First-principles data

- hexagonal Nb5N6(11-23) surface (P63/mcm, no. 193): r²SCAN surface energy 2.14 J/m2